Calculated properties

When BaVS$_3$ in Cc, monoclinic is calculated with DFT (r2SCAN), the n-type DOS effective mass is 2.5 mₑ, the effective density of states for electrons at room temperature is 9.7e+19 cm⁻³, the E(next same-spin CB) − E(lowest CB) is 0.00 eV, the E$_{CBM}$(opposite spin) − E$_{CBM}$ is 0.19 eV, the m$_h$* is 4.7 mₑ and the valence-band density-of-states effective mass is 3.9 mₑ.
When Cu$_2$Mg(PO$_4$)$_2$ in P1, triclinic is calculated with DFT (r2SCAN), the n-type DOS effective mass is 25 mₑ, the effective density of states for electrons at room temperature is 3.1e+21 cm⁻³, the E(next same-spin CB) − E(lowest CB) is 0.19 eV, the m$_h$* is 4.8 mₑ, the valence-band density-of-states effective mass is 8.0 mₑ and the effective DOS N$_v$ (T = 300 K) is 5.7e+20 cm⁻³.
We ran DFT (r2SCAN) on MgCuAs in Pnma, orthorhombic and found that its n-type DOS effective mass is 0.33 mₑ, its effective density of states for electrons at room temperature is 4.8e+18 cm⁻³, its energy separation to the next conduction band is 0.00 eV, its m$_h$* is 0.21 mₑ, its valence-band density-of-states effective mass is 0.74 mₑ and its effective DOS N$_v$ (T = 300 K) is 1.6e+19 cm⁻³.
We ran r²SCAN+rVV10 on OsIBr3 in Cc and found that its n-type DOS effective mass is 6.6 mₑ, its effective density of states for electrons at room temperature is 4.3e+20 cm⁻³, its E(next same-spin CB) − E(lowest CB) is 0.02 eV, its m$_h$* is 3.9 mₑ, its valence-band density-of-states effective mass is 7.6 mₑ and its effective DOS N$_v$ (T = 300 K) is 5.2e+20 cm⁻³.
When NiVO(PO$_4$)$_2$ in Pnma, orthorhombic is calculated with r²SCAN+U, the n-type DOS effective mass is 16 mₑ, the effective density of states for electrons at room temperature is 1.6e+21 cm⁻³, the E(next same-spin CB) − E(lowest CB) is 0.00 eV, the m$_h$* is 6.8 mₑ, the valence-band density-of-states effective mass is 6.0 mₑ and the effective DOS N$_v$ (T = 300 K) is 3.7e+20 cm⁻³.
When KIO$_3$ in R3, rhombohedral is calculated with DFT (r2SCAN), the n-type DOS effective mass is 1.2 mₑ, the effective density of states for electrons at room temperature is 3.1e+19 cm⁻³, the energy separation to the next conduction band is 0.00 eV, the m$_h$* is 1.4 mₑ, the valence-band density-of-states effective mass is 1.3 mₑ and the effective DOS N$_v$ (T = 300 K) is 3.9e+19 cm⁻³.
We ran DFT (r2SCAN) on NaCuSe in P4/nmm, tetragonal and found that its n-type DOS effective mass is 0.13 mₑ, its effective density of states for electrons at room temperature is 1.1e+18 cm⁻³, its energy separation to the next conduction band is 2.20 eV, its m$_h$* is 0.75 mₑ, its valence-band density-of-states effective mass is 2.2 mₑ and its effective DOS N$_v$ (T = 300 K) is 8.4e+19 cm⁻³.
When BaPtH6 in No. 166 is calculated with DFT (r2SCAN), the n-type DOS effective mass is 1.3 mₑ, the effective density of states for electrons at room temperature is 3.8e+19 cm⁻³, the energy separation to the next conduction band is 3.23 eV, the m$_h$* is 0.93 mₑ, the valence-band density-of-states effective mass is 1.4 mₑ and the effective DOS N$_v$ (T = 300 K) is 4.3e+19 cm⁻³.